DFT results

compound & symmetry & functional & result \\
\hline
monoclinic K$_{3}$S$_{6}$ScZr$_{2}$ & C2/m & r2SCAN meta-GGA & bare conduction-electron plasma energy E$_{p}$ 2.93 eV; minimum unscreened ħω_p over polarizations 1.04 eV; lowest plasmon energy ħω_pl 1.45 eV; spectral width of the transmission window above the plasmon 1.30 eV; solar energy absorption of an opaque layer 72 %; daylight transmittance of a 10 nm film 90 % \\
orthorhombic In$_{2}$LaS$_{4}$ & Cmcm & r2SCAN meta-GGA & bare conduction-electron plasma energy E$_{p}$ 2.82 eV; minimum unscreened ħω_p over polarizations 0.86 eV; lowest plasmon energy ħω_pl 15.27 eV; solar energy absorption of an opaque layer 70 %; daylight transmittance of a 10 nm film 79 %; spectral width of the hyperbolic regime 0.71 eV \\
orthorhombic B$_{4}$TiZr & Immm & r2SCAN meta-GGA & bare conduction-electron plasma energy E$_{p}$ 4.05 eV; minimum unscreened ħω_p over polarizations 3.93 eV; lowest plasmon energy ħω_pl 21.64 eV; solar energy absorption of an opaque layer 44 %; daylight transmittance of a 10 nm film 22 %; spectral width of the hyperbolic regime 0.00 eV \\
tetragonal IrLiSn$_{4}$ & I4/mcm & r2SCAN meta-GGA & bare conduction-electron plasma energy E$_{p}$ 2.86 eV; minimum unscreened ħω_p over polarizations 1.95 eV; lowest plasmon energy ħω_pl 14.89 eV; solar energy absorption of an opaque layer 41 %; daylight transmittance of a 10 nm film 16 %; spectral width of the hyperbolic regime 0.00 eV \\